Calculations on Al2TiO5 [C2/m, no. 12] with HSE yield a calculated VBM–CBM gap of 4.75 eV.
With HSE, we obtain for Ba3CaMgSi2N6 [Cc, no. 9] a calculated VBM–CBM gap of 2.86 eV.
With r²SCAN, we obtain for BaCu2O4 [Cmmm, no. 65] a density of 4.98 g/cm^3, an energy relative to the most stable decomposition products of -69 meV per atom and a cohesive energy (E_coh) of 4.47 eV/atom.
With PBE0, we obtain for AlSbO4 [P2_1/c, no. 14] a heat of formation of -2.15 eV/atom.
Calculations on ZnPt2Ru3O12 [Cmm2, no. 35] with r²SCAN yield a maximum local magnetic moment of 1.04 μ_B, a magnetisation μ0M of 0.07 T and an unsigned degree of spin polarisation at EF of 49 %.
With r²SCAN, we obtain for the (2-1-13) surface of SrLaAlTiO6 [R3] a surface energy per unit area of 1.32 J/m².
Calculations on the (111) surface of Li3Zn4VS8 [P-4] with r²SCAN yield a surface energy per unit area of 0.49 J/m².
With r²SCAN, we obtain for TlBa2TaNb2O10 [Pmma, no. 51] a cell volume per atom of 15.4 Å3/atom.